First-principles data

r2SCAN+SOC predicts that the neutral germanium vacancy in CaCu2GaGe (space group Imm2, #44) (25-atom cell) has a mean density of states in a window of roughly ±0.4 eV centred on EF of 0.373 states/eV per atom.
MACE-MPA-0 (machine-learned potential) gives PdAuCuSn2 (space group P3m1, #156) a V/N of 19.4 Å^3/atom.
optB88-vdW gives the (11-20) facet of CoAl5 (space group P-3m1, #164) (8.4 Å film) (remark: doubtful) a mean density of states in a window of roughly ±0.2 eV centred on EF of 0.576 states/eV per atom.
HSE06 predicts that a gold substitutional on platinum (next to 3 Pt and 9 Rh) in Rh7Pt5 (space group C2/m, #12) (10% Au) has a mean density of states in a window of roughly ±0.4 eV centred on EF of 1.076 states/eV per atom.
HSEsol predicts that Ru2AgCu3 (space group Pm, #6) has a mean density of states in a window of roughly ±0.4 eV centred on EF of 0.617 states/eV per atom.
r²SCAN gives the (001) facet of HfVGe (space group P4/nmm, #129) (14.4 Å film) a mean density of states in a window of roughly ±0.2 eV centred on EF of 0.945 states/eV per atom.
PBEsol predicts that Mo2GaC (space group R3m, #160) has a V/N of 12.9 Å^3/atom.
r²SCAN predicts that a neutral sodium self-interstitial in Na6OTe2 (space group P-3m1, #164) (27-atom cell) has a computed largest eigenvalue gap in the neighborhood of the Fermi level of 1.829 eV and a computed E_LUMO − E_HOMO of 0.000 eV.
HSE06 predicts that a gold substitutional on germanium in Sr2GeAsSb (space group P-1, #2) (1 in 6) has an energy of substitution of -0.67 eV.
r2SCAN+rVV10 gives a bismuth substitutional on aluminum in fluorite-type platinum dialuminide (space group Fm-3m, #225) (1 in 16) a mean density of states in a window of roughly ±0.4 eV centred on EF of 0.370 states/eV per atom.
r2SCAN+D3(BJ)-ATM gives the neutral sodium vacancy in rhombohedral sodium azide (32-atom cell, N-rich) (remark: doubtful: it includes the strain energy of another functional's geometry) a formation enthalpy of 3.76 eV.
r²SCAN gives Au substituting for Pt (9-fold site) in LaPt3B (space group P4mm) (5.56% Au) a cell parameter a of 4.047 Å, a length of lattice vector c of 5.148 Å, a mean nearest-neighbor distance dNN of the dopant site of 2.236 Å and a ΔV/V (per-atom volumes) of 0.540 %.
r²SCAN gives a silicon substitutional on indium in Ir3InAl2 (space group P4/mmm, #123) (1 in 4) a cell parameter a of 2.968 Å, a length of lattice vector c of 9.707 Å, an average distance from the dopant site to its 14 nearest neighbors of 2.888 Å and a ΔV/V (per-atom volumes) of -2.096 %.
SG4 predicts that the (11-20) surface of KScO2 (space group P63/mmc) (6.4 Å film) has an electron affinity of 0.83 eV.
PBEsol+D4 gives the (11-20) facet of Li2UN2 (space group P-3m1, #164) (5.2 Å film) a surface formation energy of 1.66 J m⁻².
HSE06 predicts that the (100) surface of La2Ni2Ga (space group P4/mbm) (3.6 Å film) (remark: doubtful) has an electron work function of 2.41 eV.
WC predicts that Li substituting for Ta in KTaO3 (space group Pm-3m) (1 in 8) has a total spin moment per cell of 3.993 μB and a largest local spin magnetic moment μ_spin of 0.391 μB.
PBEsol gives neutral antisite niobium on the titanium sublattice in Ti4Nb4Rh (space group I4/mmm, #139) (27-atom cell) a mean density of states in a window of roughly ±0.4 eV centred on EF of 1.299 states/eV per atom.
SCAN+rVV10 predicts that a tin substitutional on arsenic in Ga2AlAsSb2 (space group C222, #21) (12.5% Sn) has a computed largest eigenvalue gap in the neighborhood of the Fermi level of 0.304 eV and a computed E_LUMO − E_HOMO of 0.000 eV.
B1WC gives rubidium oxide (space group R-3m, #166) a computed largest eigenvalue gap in the neighborhood of the Fermi level of 1.459 eV and a computed E_LUMO − E_HOMO of 1.459 eV.
HISS predicts that the (101) surface of Ag2CdI4 (space group I-42m) (5.7 Å film) has a computed electronic band gap of 4.04 eV.
PET-OMat-S (machine-learned potential) gives GaAlNP (space group P3m1, #156) (remark: without LO-TO splitting) a top zone-centre optical mode of 643 cm^-1.
MS-PBEl predicts that the (100) facet of Hf2RuGe2 (space group P4/mbm, #127) (12.8 Å film) has a mean density of states in a window of roughly ±0.2 eV centred on EF of 0.566 states/eV per atom.
PET-MAD-S 1.6+D3(BJ) (machine-learned potential) gives cesium hexachlorostannate (space group P-3m1, #164) a Hill shear modulus of 7.01 GPa, a Young's modulus (Voigt–Reuss–Hill average) of 18.14 GPa, a stiffness matrix element C11 of 33.31 GPa, a stiffness matrix element C12 of 10.83 GPa, a stiffness matrix element C13 of 6.29 GPa and a stiffness matrix element C33 of 22.23 GPa.